Simulation summary

In experiments on NaMnCl3 (ilmenite type, R-3), the density is 2.62 g/cm³ (293 K, immersion in toluene). r²SCAN+U predicts that NaMnCl3 in Pnma has a density of 2.77 g/cm³ and an energy above competing phases of 13 meV/atom.
r2SCAN meta-GGA predicts that TiNbC<sub>2</sub> in I4<sub>1</sub>/amd has a density of 6.39 g/cm³, an energy above competing phases of -7 meV/atom, a cohesive energy of 7.43 eV/atom and a states at Fermi level of 0.26 per eV per atom.
r2SCAN meta-GGA predicts that NaGdCuI<sub>5</sub> in C2 has a density of 4.85 g/cm³, an energy above competing phases of 39 meV/atom and a cohesive energy of 3.10 eV/atom.
r²SCAN+D4 predicts that (C<sub>3</sub>NSCl<sub>3</sub>)<sub>2</sub>(Cl<sub>2</sub>) in P-1 has a density of 2.04 g/cm³.
r2SCAN meta-GGA gives CrRu<sub>3</sub>Si<sub>3</sub>Te in R3 (ISPIN = 1) a density of 8.31 g/cm³, a cohesive energy of 5.01 eV/atom and a states at Fermi level of 0.10 per eV per atom.
r²SCAN+rVV10 predicts that K<sub>5</sub>Cu<sub>3</sub>Br<sub>9</sub> in I4mm has a density of 3.70 g/cm³, an energy above competing phases of 50 meV/atom and a cohesive energy of 3.07 eV/atom.
r2SCAN meta-GGA gives SrSc<sub>2</sub>ThO<sub>6</sub> in P4/mmm a density of 6.37 g/cm³ and a cohesive energy of 6.90 eV/atom.
r²SCAN+D4 gives As4OS3·H2O in P1 a density of 3.22 g/cm³ and an energy above competing phases of 51 meV/atom.
r²SCAN+rVV10 predicts that CdPt<sub>3</sub>O<sub>6</sub> in Cmmm has a density of 11.33 g/cm³, an energy above competing phases of -76 meV/atom and a cohesive energy of 4.56 eV/atom.
r2SCAN meta-GGA predicts that CsRb2HfF7 in P4/mbm has a density of 4.77 g/cm³, an energy above competing phases of 14 meV/atom and a cohesive energy of 4.88 eV/atom.
DFT (PBE) predicts that Ba<sub>2</sub>AsTe in R-3m has a density of 4.82 g/cm³, an energy above competing phases of 209 meV/atom and a cohesive energy of 3.53 eV/atom.
DFT (PBE) predicts that CdHfO<sub>3</sub> in R32 has a density of 8.30 g/cm³, an energy above competing phases of 45 meV/atom and a cohesive energy of 5.74 eV/atom.
DFT (PBE) predicts that Y<sub>3</sub>BiTe<sub>3</sub> in R3m has a density of 5.76 g/cm³, an energy above competing phases of 75 meV/atom and a cohesive energy of 4.42 eV/atom.
In the lab, SrZrO3 (Pnma) shows a density of 5.45 g/cm³. r2SCAN meta-GGA predicts that SrZrO3 in R-3c has a density of 5.40 g/cm³, an energy above competing phases of 7 meV/atom and a cohesive energy of 6.79 eV/atom.
r2SCAN meta-GGA gives YB<sub>3</sub>O<sub>6</sub> in C2 a density of 4.25 g/cm³ and a cohesive energy of 6.83 eV/atom.
r2SCAN meta-GGA predicts that RbCu3O2 in C2/c has a density of 4.16 g/cm³ and a cohesive energy of 3.78 eV/atom.